A-type gadolinium oxide(0001) surface, 11.9 Å thick | DFT-PBE | ionization energy: 5.9 eV